Computed values

Q: What does ωB97M-V/SMD//B3LYP-D4 with 12 explicit outer waters and a learned potential's vibrations give for the aqueous conversion of [La(SO4)2(H2O)7]⁻ (capped square antiprismatic, singlet, ligand bound by 2 sulfuryl O) to [La(SO4)2(H2O)6]⁻ (capped square antiprismatic, singlet, ligand bound by 3 sulfuryl O) (balanced by liquid water; ligand, in any protonation state: sulfate) (remark: not checked against measurements; unsure by about 10 kJ/mol)?
A: The ΔG⦵ at 25 °C is 0.0 kJ/mol.

Q: What does HSE06 on r²SCAN geometries give for an extra Cs atom in porous OSG (SiCOH) with CH3:Si = 2:3 (charge +1, Fermi level at the gap centre, ⟨lowest-energy site⟩ averaged over the simulation cells) (remark: not checked against measurements; the glass is a bond-switching model)?
A: The formation energy with μ_Cs set to the energy of an isolated Cs atom is -2.86 eV.

Task: estimate the rev-vdW-DF2 on r²SCAN+rVV10 geometries result for one Cs atom on suspended single-layer 1H-WSe2 with a pair of neighbouring V_Se in the upper face (remark: the same calculation in r2SCAN+rVV10 missed its lab check).
Answer: Eb at the lowest-energy site, relative to the free atom (positive = bound) 2.36 eV, ETS (through-sheet penetration, free atom = 0) 7.39 eV, relative energy of the deepest site (zero: adatom on pristine sheet) -1.24 eV and saddle-point energy for permeation through the sheet, relative to an adatom on the pristine sheet 8.51 eV

Q: What does DD-r²SCAN give for an iron-on-titanium substitution in rutile (TiO2) (μ_tot(q = +2) = 4 μB, μ_tot(q = +1) = 3 μB) (remark: one charge is never the lowest (negative U); the spin is unsure; depends on the cell's size; from an extrapolated curve; such barriers missed their lab check, and real ones can be far lower)?
A: The Marcus electron-capture barrier, q = +2 is 1.22 eV.

Q: What does HSE06 on r²SCAN geometries give for a Ga atom (bonded to 4 O; 3.43 Å from the defect) at an O vacancy (charge +2; the missing O was bonded to 2 Ga and 2 Zn; nearest metals Ga at 2.2 Å, Ga at 2.4 Å, Zn at 2.5 Å, Zn at 2.8 Å and Ga at 3.4 Å) in non-crystalline Ga-Zn oxide of metal composition Ga:Zn = 5:1 (remark: such values missed their lab check; a learned potential made the glass)?
A: The ⁷¹Ga quadrupolar coupling constant C_Q is -19.5 MHz.

Task: estimate the r²SCAN ΔSCF on HSE06 geometries result for a Si atom (bonded to 3 O at 1.62 to 1.69 Å and 1 Si at 2.48 Å; 1.2 Å from the defect's centre; 3.7 Å into the amorphous SiO2 from the interface) at an O vacancy (charge 0; 2.6 Å into the amorphous SiO2 from the interface) in a stack of SiO2/4H-SiC(1-100) (remark: atoms' shifts narrowly missed their lab check; one small model of the interface; the frozen core made Si's shifts 12% too large in test molecules; includes this model's interface dipole).
Answer: Si 2p BE shift (reference: mean peak position inside defect-free 4H-SiC) 1.99 eV

Q: What does PBEsol on HSE06 geometries give for a pair made of a hafnium-on-lanthanum substitution and the oxygen self-interstitial in hexagonal La2O3 [P-3m1, no. 164] (charge +2, spin 1/2, about C1 symmetry, nucleus: O with 1 O at 1.44 Å, 1 Hf at 2.27 Å and 3 La at 2.46 to 3.14 Å, part of the defect, 4.08 Å from the atom with the most spin)?
A: The ¹⁷O A_iso is -0.91 MHz, the electron–nuclear dipolar coupling constant T for ¹⁷O (A∥ = A_iso + 2T) is -3.27 MHz, the nuclear quadrupole coupling constant of ¹⁷O is -16.5 MHz and the net unpaired spin inside the atomic Voronoi polyhedron is 0.018 electrons.

Task: estimate the HSE06 result for vacant O site near the junction of GeO2 with the (111) surface of Ge (z = 1.4 Å into a-GeO2 (z = 0 at interface 1), bonding neighbors: 2 Ge) (remark: one site in one model; one charge is only metastable; not converged with the cell's size; this method missed its lab check; includes rebonding).
Answer: ΔQ (+2/+1) 13.7 amu^½ Å

Q: What does harmonic transition-state theory on RPBE//rev-vdW-DF2 give for the reaction Ni(CH3CH(CH3)NC(CH3)NC(CH3)CH3)(iPr-amd)* → Ni(iPr-amd)* + CH3CH(CH3)NC(CH3)NC(CH3)CH3* on Al-terminated NiAl(100) (iPr-amd: N,N'-diisopropylacetamidinate) (remark: only an estimate, as no saddle converged)?
A: The log10 k_fwd (s⁻¹) at 200 °C is 6.9, the log10 k_fwd (s⁻¹) at 300 °C is 8.0, the log10 k_fwd (s⁻¹) at 400 °C is 8.7 and the log10 of the reverse reaction rate per site in s⁻¹ at unit coverages and 300 °C is -7.4.

Task: estimate the r²SCAN result for an O atom (bonded to 2 In and 1 Ga; 2.90 Å from the defect) at an O vacancy holding one H (charge -1; as H on metal; the missing O was bonded to 3 In and 1 Ga; nearest metals Ga at 1.7 Å, In at 2.0 Å, In at 2.4 Å, In at 2.7 Å and In at 2.9 Å) in non-crystalline In-Ga oxide of metal composition In:Ga = 1:1 (remark: such values missed their lab check; a learned potential made the glass; the structure isn't a minimum in HSE06; it may ionize in a larger cell; metals trap two of the electrons, and in HSE06 such forms are almost never as stable as charge +1).
Answer: ¹⁷O QCC (C_Q) 4.95 MHz and quadrupole asymmetry parameter η 0.14

Task: estimate the r²SCAN+rVV10 result for the ligand transfer F* + HCl → Cl* + HF, which hands Cl to a top Ga atom (originally bonded to 5 F) on (01-12) GaF3 at the fivefold site (lateral cell area of 2.01 nm²) (remark: not checked against measurements).
Answer: ΔE of the deepest bound state found vs. the separated reactants -1.68 eV

Q: What does optB88-vdW//rev-vdW-DF2 give for the reaction SiH3Cl* → SiH3* + Cl* on Si-terminated Mo3Si(110) precovered with 7.4 Br per nm² (1.35 nm² cell) (remark: not checked against measurements; the layer rearranges into a higher form than its reference, and a lower one may exist; an adsorbed state may be short-lived)?
A: The energy change of the surface reaction, each species adsorbed on its own is 1.36 eV.

Task: estimate the r²SCAN result for rhodium diffusing interstitially in MoP (molybdenum phosphide) [P-6m2, no. 187] (remark: not checked against measurements).
Answer: migration energy along [001] 1.90 eV, Em (3D) 2.27 eV and solution energy at the highest saddle point, relative to bulk Rh 6.49 eV

Q: What does harmonic transition-state theory on RPBE//rev-vdW-DF2 give for the reaction Rh(EtCp)(chd)* → Rh(cyclo[CH2CHCHCHCHCH])(EtCp)* + H* on Rh(211) precovered with 7.9 NH per nm² (1.78 nm² cell, chd: 1,3-cyclohexadiene) (remark: may be too fast, as any rise to the separated fragments isn't counted)?
A: The common logarithm of the reaction probability per surface collision from the gas phase at 300 °C, layer blocking not included is -24.2.

Task: estimate the PBE0-D3(BJ)/SMD//B3LYP-D4 result for the aqueous reaction in which H2O2 oxidizes SiH(OH)2-H at its Si–H bond (3 additional explicit water molecules, 1 M etchant, single-step oxidation) (remark: this method missed its lab check).
Answer: maximum Gibbs energy rise from the reactants or any minimum to a later transition state at 25 °C 108.7 kJ/mol and log10 of the Eyring rate constant per bond (s⁻¹) at 25 °C and 1 M etchant -6.3

Q: What does rev-vdW-DF2 give for atomic H adsorbed on Al-terminated γ-TiAl(110) precovered with 8.8 Cl per nm² (simulation cell of 1.37 nm² in the surface plane) (remark: the surface itself rearranges; the layer rearranges into a lower form than its reference; an adsorbed state may be short-lived; the layer has a lower arrangement that the search missed; the search may have missed a lower arrangement of the layer; may include a further rebuilding of the surface; the layer is metastable)?
A: The Bader net charge Q_ads is -0.72 e, the ΔWF on adsorption is 0.25 eV and the wavenumber of the stiffest harmonic adsorbate mode is 1216 cm^-1.

Q: What does r²SCAN on PBEsol geometries give for a random distribution of Mn on the Mo sublattice of Mo [Im-3m, no. 229] (concentration of 12.0 per 100 lattice sites, magnetic moments initialized parallel) (remark: from only two cells; some moments ended antiparallel, which may not be the lowest order; this functional tends to overestimate metals' moments)?
A: The site-averaged absolute magnetic moment is 0.46 Bohr magnetons and the maximum absolute atomic magnetic moment is 3.15 Bohr magnetons.

Task: estimate the BEEF-vdW on rev-vdW-DF2 geometries result for an ordered monolayer of the thiol C18H38S (R-SH → RS* + H*, R = octadecyl, H* on a surface anion) on bare tetragonal SrTiO3(001), TiO2-ended (remark: not checked against measurements; a small difference, which magnifies errors; at one density or more, protons moved, so the layer isn't quite the equation's product).
Answer: reaction energy per additional molecule as coverage goes from 3.30 to 4.95 nm⁻² (negative if favourable) -2.0 eV

Task: estimate the r²SCAN molecular dynamics result for the recoil ejection of HfBr from the surface of reconstructed clean m-HfO2(001) surface, subsequently with O exchanged for 2 Br (0.9 per nm²) (kick along the outward normal to the group HfBr as a whole with ligands that it shared with its neighbours, which has 4 Hf-O and 1 Hf-Br bonds to the surface and whose Hf lies 1.93 Å below the highest atom, 1.06 nm² cell at 0 K, one trajectory after a recoil of 22.05 eV).
Answer: ΔE_pot at 118.91 fs 11.82 eV, ΔE_pot at 142.34 fs 13.75 eV, ΔE_pot at 175.34 fs 14.46 eV, ΔE_pot at 211.34 fs 14.82 eV and ΔE_pot at 250.34 fs 14.22 eV

Task: estimate the HSE06 ΔSCF on r²SCAN geometries result for a pair made of a carbon-on-oxygen substitution and a titanium-on-hafnium substitution in ordered Hf0.5Zr0.5O2 [Pc, no. 7] (polar orthorhombic phase, Hf and Zr in alternate (001) planes, charge -2, on the O site with 2 Hf at 2.12 to 2.24 Å and 2 Zr at 2.15 to 2.26 Å, atom: Zr with 6 O at 2.09 to 2.27 Å and 1 C at 2.16 Å, 2.2 Å from the defect) (remark: such values missed their lab check, which had only other elements).
Answer: binding-energy shift of the Zr 3d photoemission peak from its position in the defect-free material -1.43 eV

Task: estimate the r²SCAN ΔSCF result for a pair made of a fluorine-on-oxygen substitution and a zirconium-on-yttrium substitution in cubic Y2O3 (charge 0, on the Y site with 6 O at 2.25 to 2.33 Å, atom: Zr with 5 O at 2.07 to 2.41 Å, part of the defect) (remark: such values missed their lab check, which had only other elements).
Answer: Zr 3d BE shift referenced to the zirconium-on-yttrium defect with charge +1 -2.00 eV, initial-state component of the Zr 3d XPS chemical shift, referenced to zirconium substituting for yttrium in the +1 charge state -1.34 eV and final-state contribution to the Zr 3d core-level shift relative to Zr on the Y site in charge state +1 -0.66 eV

Task: estimate the r²SCAN result for an ordered alloy with Ge on 1 of 8 Ga sites in GaN [P63mc] (wurtzite structure, neutral Ga7GeN8 cell of symmetry P3m1, in tension along [0001], other stresses relaxed) (remark: not checked against measurements; run without spin, though a magnetic state lies lower at the highest stress; earlier instabilities weren't tested).
Answer: theoretical tensile strength, taken at the first true-stress peak 26.8 GPa, nominal tensile strain at the stress maximum 13.8 % and relative change in theoretical tensile strength σth vs. the pure host -22.6 %

Q: What does r²SCAN give for an O atom (bonded to 1 In, 1 Ga and 2 Zn; 3.75 Å from the defect) at interstitial H (charge -1; as a hydroxyl; nearest metals Zn at 2.5 Å, Zn at 2.6 Å, In at 2.7 Å, In at 2.8 Å and In at 3.1 Å) in non-crystalline In–Ga–Zn oxide with [In]:[Ga]:[Zn] = 1:3:6 (remark: such values missed their lab check; a learned potential made the glass; metals trap two of the electrons, and in HSE06 such forms are almost never as stable as charge +1)?
A: The ¹⁷O QCC (C_Q) is -1.61 MHz and the quadrupole asymmetry parameter η is 0.69.

Task: estimate the harmonic transition-state theory on rev-vdW-DF2 result for the reaction Ir(hfac)(CO)2* → Ir(CF3C(O)CC(CF3)O)(CO)2* + H* on Ir(211) precovered with 7.7 NH per nm² (1.82 nm² cell, hfac: hexafluoroacetylacetonate) (remark: this method missed its lab check on clean surfaces' barriers; an adsorbed state may be short-lived; it may split as it lands; the barrier may be far too high, as the path may not begin at the reactant's lowest pose; may be too fast, as any rise to the separated fragments isn't counted).
Answer: log10 k_fwd (s⁻¹) at 200 °C -1.3, log10 k_fwd (s⁻¹) at 300 °C 1.0 and log10 k_fwd (s⁻¹) at 400 °C 2.7